Computed values

Hg₂SiO₄ (Pnma) by HSE06 with spin-orbit coupling where it matters, over all directions → me* 0.31 mₑ
BaCu₂GeS₄ (P3₁21) by r2SCAN, without spin-orbit coupling, over all directions → me* 0.31 mₑ